DFT results

Formula, Symmetry, Functional, Result
BaSiO3, P-1, r2SCAN meta-GGA, electron density of states mass 0.51 m_e; effective density of conduction states at 300 K 9.2e+18 per cm³; distance to the next conduction band 0.72 eV; hole mass 5.2 m_e; hole density of states mass 8.3 m_e; effective density of valence states at 300 K 6e+20 per cm³
MoCo2Ru, #25, r2SCAN meta-GGA, volume 12.5 Å³/atom